Formula  Symmetry  Theory  Result
O8SrTc2  R-3, rhombohedral  DFT-r2SCAN  m_e* in the ab plane 3.7 m_0; electron effective mass along c 2.6 m_0
BaH4O6  P1, triclinic  r2SCAN + spin-orbit coupling  r2SCAN E_g w/ SOC 3.59 eV
Tl2PdBrCl3  Amm2  r2SCAN+rVV10  compression modulus 19 GPa
Ca7H12Cl2  P-6  DFT-r2SCAN  dE_g/dP 37.4 meV/GPa; computed dE_g/d ln V -1.84 eV; computed slope of the minimum direct gap vs. ln(V/V_0) -0.66 eV; incompressibility K 49.2 GPa
C8H16Cl2N4O2  P2_1, monoclinic  DFT-HSE06  computed band gap 4.79 eV
Ca4RuIr2  C2/m  DFT-r2SCAN  ε_2^inter(3 eV) 12; ε_2^inter(5 eV) 6.4
AlO3V  Pnma, orthorhombic  r2SCAN+U  single-crystal elastic constant C44 134 GPa; single-crystal elastic constant C55 120 GPa; single-crystal elastic constant C66 158 GPa
Pd7Sb2Y  I4/mmm, tetragonal  DFT-r2SCAN  real dielectric function ε_1(633 nm) -1.2; dielectric loss factor ε″ at 633 nm wavelength 27